{"compound": "TaPt", "space_group": "Pmma", "system": "neutral Pt-on-Ta antisite (site 1 of 2), 24-atom cell, Ta-rich", "method": "r2SCAN+SOC", "remark": "doubtful: it includes the strain energy of another functional's geometry", "defect formation enthalpy ΔHf [eV]": 1.94}
{"compound": "hexagonal BaCuBi", "space_group": "No. 187", "system": "Bi_Cu^× defect, 24-site supercell, all Δμ = 0 relative to the elemental phases", "method": "MACE-MPA-0 (machine-learned potential)", "defect formation enthalpy ΔHf [eV]": 0.03}
{"compound": "tetragonal HfCuAl5", "space_group": "No. 123", "system": "Cu_Hf^× defect, 28-site supercell, all Δμ = 0 relative to the elemental phases", "method": "r2SCAN+SOC", "defect formation enthalpy ΔHf [eV]": 1.45}
{"compound": "orthorhombic GaAl5N6", "space_group": "No. 38", "system": "V_Ga^× defect, 48-site supercell, all Δμ = 0 relative to the elemental phases", "method": "r2SCAN+D3(BJ)", "remark": "doubtful: it includes the strain energy of another functional's geometry", "defect formation enthalpy ΔHf [eV]": 6.33}
{"compound": "tetragonal ordered Ge0.75Si0.25", "space_group": "No. 122", "system": "Si_i^× defect, Ge-rich limit, 64-atom supercell", "method": "r2SCAN+SOC", "remark": "doubtful: it includes the strain energy of another functional's geometry", "defect formation enthalpy ΔHf [eV]": 4.47}
{"compound": "monoclinic Ge4Si11C", "space_group": "No. 6", "system": "V_Si^× defect (site 3 of 11), 32-site supercell, all Δμ = 0 relative to the elemental phases", "method": "r2SCAN+D3(BJ)", "remark": "doubtful: it includes the strain energy of another functional's geometry", "defect formation enthalpy ΔHf [eV]": 3.06}
{"compound": "Ga4Al3As7", "space_group": "R3", "system": "neutral As vacancy (next to 1 Al and 3 Ga), 42-atom cell, from the pure elements", "method": "r2SCAN+SOC", "remark": "doubtful: it includes the strain energy of another functional's geometry", "defect formation enthalpy ΔHf [eV]": 4.01}
{"compound": "monoclinic Mg3Hf2TaN6", "space_group": "No. 12", "system": "Mg_Hf^× defect, 36-site supercell, all Δμ = 0 relative to the elemental phases", "method": "r2SCAN meta-GGA", "defect formation enthalpy ΔHf [eV]": 1.01}
{"compound": "Sr3Pd4Sb4", "space_group": "Pmmm", "system": "neutral Sr vacancy (12-fold site), 33-atom cell, from the pure elements", "method": "rev-vdW-DF2", "remark": "doubtful: it includes the strain energy of another functional's geometry", "defect formation enthalpy ΔHf [eV]": 3.64}
{"compound": "orthorhombic CuAsSe2", "space_group": "No. 62", "system": "Cu_As^× defect, 32-site supercell, all Δμ = 0 relative to the elemental phases", "method": "r2SCAN+D3(BJ)", "defect formation enthalpy ΔHf [eV]": 0.24}
{"compound": "trigonal YScPd", "space_group": "No. 157", "system": "Sc_Y^× defect, 27-site supercell, all Δμ = 0 relative to the elemental phases", "method": "HSE06 hybrid DFT", "remark": "doubtful: it includes the strain energy of another functional's geometry", "defect formation enthalpy ΔHf [eV]": 0.12}
{"compound": "TiRuAl2", "space_group": "F-43m", "system": "neutral Ru-on-Al antisite (next to 4 Al and 4 Ru), 32-atom cell, from the pure elements", "method": "DFT-LDA", "remark": "doubtful: it includes the strain energy of another functional's geometry", "defect formation enthalpy ΔHf [eV]": 2.50}
{"compound": "rhombohedral B5SbAs4", "space_group": "No. 160", "system": "V_B^× defect (site 3 of 5), 30-site supercell, all Δμ = 0 relative to the elemental phases", "method": "HSE06 hybrid DFT", "remark": "doubtful: it includes the strain energy of another functional's geometry", "defect formation enthalpy ΔHf [eV]": 3.09}
{"compound": "ScRhAu2", "space_group": "P4/mmm", "system": "neutral Rh vacancy, 32-atom cell, from the pure elements", "method": "r2SCAN meta-GGA", "defect formation enthalpy ΔHf [eV]": 1.81}
{"compound": "cubic SrCaAgBi", "space_group": "No. 216", "system": "Bi_Ca^× defect, 32-site supercell, all Δμ = 0 relative to the elemental phases", "method": "r2SCAN meta-GGA", "defect formation enthalpy ΔHf [eV]": 2.33}
{"compound": "TiTe", "space_group": "P4/nmm", "system": "neutral Ti-on-Te antisite, 32-atom cell, Ti-rich", "method": "PET-MAD-S 1.6 (machine-learned potential)", "remark": "doubtful: it includes the strain energy of another functional's geometry", "defect formation enthalpy ΔHf [eV]": 1.13}